First-principles data

We ran r2SCAN on Pd on Ti's site in tetragonal SrTiO3 in I4/mcm (charge 0, atom: Sr with 12 O at 2.66 to 2.87 Å and 1 Pd at 3.36 Å, 3.4 Å from the defect) and found that its ground-state q_Bader(Sr) is 1.63 e and its Bader charge difference Δq of Sr (defective minus pristine crystal) is 0.00 e.